Calculated properties

Within PBEsol+D3(BJ), Cd₃HgTe₄ [#160] (ε_[11̄00] = +2.25%, uniaxial) is found to have an energy relative to the unstrained structure of 1.906 meV/atom and a uniaxial stress (tension positive) of 0.857 GPa.